DFT-PBEsol run on WMoCr, (100) film, about 9 Å thick (on the ordered crystal's own axes), with V for the outermost Cr finished: workfunction = 4.2 eV
PET-MAD-S 1.6 (machine-learned potential) run on Ag1 Cu2 Sn4 in No. 166 finished: G_Hill = 27.37 GPa, Young's modulus (Voigt–Reuss–Hill average) = 72.80 GPa, C11 = 103.2 GPa, C12 = 55.70 GPa, C13 = 50.20 GPa, C33 = 125.0 GPa
DFT-HSE06 run on C5 Ta2 V1 W2 in No. 139 finished: near-Fermi-level density of states (DOS, window half-width ≈ 0.4 eV) = 0.376 states/eV per atom
PBEsol+DMFT run on Al1 N1 V2 in No. 166 finished: largest long-lived d-shell local moment in the paramagnetic state = 0.374 μB, largest instantaneous d-shell magnetic moment = 1.852 μB, effective mass enhancement = 1.415
DFT-HSE06 run on CuAg2AsS4 in C2 finished: theoretical energy gap = 1.4 eV
TM run on Ru1 Ti4 in No. 166, (11-20) surface plane, 4.4 Å thick finished: theoretical energy gap = 0.0 eV
HSEsol run on Co4 Ni3 in No. 176, (0001) surface plane, 9.9 Å thick (remark: doubtful: it includes the strain energy of another functional's geometry) finished: surface energy σ = 1.9 J/m2
HISS run on Au1 Pt4 in No. 87, (101) surface plane, 10.0 Å thick finished: near-Fermi-level density of states (DOS, window half-width ≈ 0.2 eV) = 0.656 states/eV per atom